DFT results

compound, space group, system, theory, remark, result
SmO, Fm-3m, P = 3 GPa, PBE, without LO-TO splitting, highest zone-center phonon 289 cm-1
HfTiSi4, Amm2, -, PBE, -, volume 15.4 Å³/atom